First-principles data

VNb2TaO8 (P2/m)
functional: PBE
volume: 11.6 Å³/atom

BaPI (Cc)
functional: PBEsol
volume: 34.8 Å³/atom

SnGe2SiO8 (C2/m), +1.5% biaxial strain in the (001) plane
functional: rigid-ion Morse (force field)
volume: 9.9 Å³/atom

Si2GeO6 (C2), +3% biaxial strain in the (001) plane
functional: rigid-ion Morse (force field)
volume: 14.5 Å³/atom